First-principles data

loss of C₂H₅ from adsorbed Al(C₂H₅)₃, giving Al(C₂H₅)₂* and C₂H₅*, on Al-terminated Al₃Ti(110) already carrying 2.9 CH₃CH(CH₃)O per nm², periodic surface cell of 1.4 square nanometres / harmonic transition-state theory on RPBE//rev-vdW-DF2 (remark: the layer rearranges into a lower form than its reference; any barrier to entering the layer is left out; may be too fast, as any rise to the separated fragments isn't counted) / log10 of the reaction probability per collision from the gas (300 °C, if the layer doesn't block it): -21.8
SiHCl₃* → SiCl₃* + H* on Ta-precovered, Si-terminated TaSi₂(101̄2) (17.7 Ta/nm²), periodic surface cell of 1.53 square nanometres / harmonic transition-state theory on RPBE//rev-vdW-DF2 (remark: the layer has a lower arrangement that the search missed; the surface itself rearranges; the path may rise further; only an estimate, as no saddle converged; may be too fast, as any rise to the separated fragments isn't counted) / log10 of the reaction probability per collision from the gas (300 °C): -8.3
reaction Rh(acac)(cod)* → Rh(cyclo[CCH2CH2CHCHCH2CH2CH])(acac)* + H* on Rh(211) precovered with 5.6 Al per nm², 1.78 nm² cell, acac: acetylacetonate, cod: 1,5-cyclooctadiene / harmonic transition-state theory on rev-vdW-DF2 (remark: this method missed its lab check on clean surfaces' barriers; may be too fast, as any rise to the separated fragments isn't counted) / log10 of the reaction probability per collision from the gas (300 °C): 0.0
(CH₃)₂NNH₂* dissociation into N(CH₃)₂* and NH₂* on Mo(110) with 1.7 preadsorbed C₆H₆ per nm², periodic surface cell of 1.75 square nanometres / harmonic transition-state theory on optB88-vdW//rev-vdW-DF2 (remark: the same calculation in rev-vdW-DF2 missed its lab check on clean surfaces' barriers; any barrier to entering the layer is left out; may be too fast, as any rise to the separated fragments isn't counted) / log10 of the reaction probability per collision from the gas (300 °C, if the layer doesn't block it): 0.0
the reaction Ru(hfac)2(CO)2* → Ru(hfac)2(CO)* + CO* on Ru(0001) precovered with 3.8 NH per nm², 1.59 nm² cell, hfac: hexafluoroacetylacetonate / harmonic transition-state theory on RPBE//rev-vdW-DF2 (remark: any barrier to entering the layer is left out; may be too fast, as any rise to the separated fragments isn't counted) / log10 of the reaction probability per collision from the gas (300 °C, if the layer doesn't block it): -16.8
reaction Ir(C2H4)2(Cp)* → Ir(C2H4)2* + (Cp)* on Ir(111) precovered with 5.0 O per nm², periodic surface cell of 1.61 square nanometres / harmonic transition-state theory on rev-vdW-DF2 (remark: this method missed its lab check on clean surfaces' barriers; any barrier to entering the layer is left out; the saddle is mainly another motion than the bond's breaking; may be too fast, as any rise to the separated fragments isn't counted) / log10 of the reaction probability per collision from the gas (300 °C, if the layer doesn't block it): -5.5
MoOCl₄* → MoOCl₃* + Cl* on H-precovered, Si-terminated Mo₃Si(110) (14.8 H/nm²), periodic surface cell of 1.35 square nanometres / harmonic transition-state theory on r²SCAN+rVV10//rev-vdW-DF2 (remark: the same calculation in rev-vdW-DF2 missed its lab check on clean surfaces' barriers; the saddle has no imaginary mode on a rigid slab; the layer rearranges into a higher form than its reference, and a lower one may exist; any barrier to entering the layer is left out; may be too fast, as any rise to the separated fragments isn't counted) / log10 of the reaction probability per collision from the gas (300 °C, if the layer doesn't block it): 0.0
SiH₃CH₃* → CH₃* + SiH₃* on the Co/Si-terminated CoSi(100) surface with 0.6 iPr-dad nm⁻² preadsorbed, 1.56 nm² cell, iPr-dad: 1,4-diisopropyl-1,4-diazabutadiene / harmonic transition-state theory on r²SCAN+rVV10//rev-vdW-DF2 (remark: the same calculation in rev-vdW-DF2 missed its lab check on clean surfaces' barriers; the barrier may be too high, as the path starts above the reactants' lowest state; the slab's lower magnetic state isn't used) / log10 of the reaction probability per collision from the gas (300 °C, if the layer doesn't block it): -3.7
SiHCl₃* → SiCl₃* + H* elementary reaction on Si-terminated CoSi₂ ((111) facet) with 4.0 cyclopentadienyl groups per nm² preadsorbed, periodic surface cell of 1.49 square nanometres / harmonic transition-state theory on RPBE//rev-vdW-DF2 (remark: the layer has a lower arrangement that the search missed; the barrier may be too low, as DFT didn't follow the whole path; may be too fast, as any rise to the separated fragments isn't counted) / log10 of the reaction probability per collision from the gas (300 °C, if the layer doesn't block it): -23.9
dissociation of adsorbed Si₃H₈ into adsorbed SiH₃SiHSiH₃ and H on the Si-terminated C54-TiSi₂(111) surface precovered with 3.7 N(CH₃)₂/nm², periodic surface cell of 1.36 square nanometres / harmonic transition-state theory on rev-vdW-DF2 (remark: this method missed its lab check on clean surfaces' barriers; the layer rearranges into a higher form than its reference, and a lower one may exist; any barrier to entering the layer is left out) / log10 of the reaction probability per collision from the gas (300 °C, if the layer doesn't block it): -7.1
SiH₃N(CH₃)₂* → N(CH₃)₂* + SiH₃* on silicon-terminated tetragonal MoSi₂(112) with 16.9 preadsorbed Si atoms/nm², periodic surface cell of 1.24 square nanometres / harmonic transition-state theory on RPBE//rev-vdW-DF2 (remark: the layer has a lower arrangement that the search missed; the surface itself rearranges; the layer rearranges into a lower form than its reference; may be too fast, as any rise to the separated fragments isn't counted) / log10 of the reaction probability per collision from the gas (300 °C): -8.4
the reaction NiCp(NO)* → Ni(NO)* + (Cp)* on Ni/Si-terminated NiSi(111) precovered with 5.2 CH3 per nm², 1.16 nm² cell / harmonic transition-state theory on optB88-vdW//rev-vdW-DF2 (remark: the same calculation in rev-vdW-DF2 missed its lab check on clean surfaces' barriers; the layer rearranges into a higher form than its reference, and a lower one may exist; a lower path may have been missed; may be too fast, as any rise to the separated fragments isn't counted) / log10 of the reaction probability per collision from the gas (300 °C, if the layer doesn't block it): -11.3